First-principles data

Compound & Space group & System & Functional & Remark & Substitution energy [eV] \\
\hline
M-yttrium niobate & - & Cu atom occupying a Nb lattice site (Cu$_{\mathrm{Nb}}$), 1 in 4 & vdW-DF-cx & doubtful: it includes the strain energy of another functional's geometry & 12.0 \\
Ga4AlP3As2 & R3m & Si substituting for Ga (site 1 of 4), 1 in 16 & SevenNet-l3i5 (machine-learned potential) & - & 0.6 \\
M-yttrium tantalate & C2/c & Mo atom occupying an Y lattice site (Mo$_{\mathrm{Y}}$), 1 in 8 & r²SCAN+D3(BJ)-ATM & - & 7.4 \\
Ca$_{2}$LaNbO$_{6}$ & Pc & Se atom occupying an O lattice site (Se$_{\mathrm{O}}$) (site 6 of 6), 1 in 24 & PBEsol & - & 4.0 \\
PtIn2 & Fm-3m & W substituting for In, 1 in 16 & r2SCAN & - & 2.6 \\
chalcopyrite CuBS$_{2}$ & - & Ga atom occupying a B lattice site (Ga$_{\mathrm{B}}$), 1 in 10 & TM & doubtful: it includes the strain energy of another functional's geometry & -0.4 \\
LaAgSb & P6$_{3}$/mmc & Ge atom occupying a Sb lattice site (Ge$_{\mathrm{Sb}}$), 1 in 12 & PET-MAD-S 1.6 (machine-learned potential) & - & 0.5 \\
La8SnBi4Te3 & R-3m & Mo substituting for Bi (site 1 of 2), 1 in 8 & r²SCAN+SOC & doubtful: it includes the strain energy of another functional's geometry & 5.6 \\
SrPdP & P2$_{1}$3 & In atom occupying a Pd lattice site (In$_{\mathrm{Pd}}$), 1 in 8 & LDA & doubtful: it includes the strain energy of another functional's geometry & 1.8 \\
Mg$_{2}$CdZnO$_{4}$ & Pm & Ag atom occupying a Cd lattice site (Ag$_{\mathrm{Cd}}$) (site 1 of 2), 1 in 4 & LDA & doubtful: it includes the strain energy of another functional's geometry & 3.0 \\
MgCdSTe & I212121 & P substituting for S, 1 in 8 & mBEEF & doubtful: it includes the strain energy of another functional's geometry & 2.8 \\
magnesium heptaboride & C2/m & P atom occupying a B lattice site (P$_{\mathrm{B}}$) (site 1 of 5), 1 in 56 & TM & doubtful: it includes the strain energy of another functional's geometry & 3.2 \\
Sc$_{3}$GaO$_{6}$ & R$\bar{3}$ & Ge atom occupying a Ga lattice site (Ge$_{\mathrm{Ga}}$) (site 1 of 2), 1 in 4 & PET-OMat-S (machine-learned potential) & - & 1.2 \\
Au13Cu3 & Amm2 & Hg substituting for Au (site 4 of 7), 1 in 26 & HSE06 & - & 0.0 \\
zincblende aluminum arsenide & - & substitutional Br impurity at the As site, 1 in 27 & HSE06 & doubtful & 2.7 \\
In5Al3P3As5 & Pm & Sb substituting for As (site 5 of 5), 1 in 10 & r2SCAN & - & 0.7 \\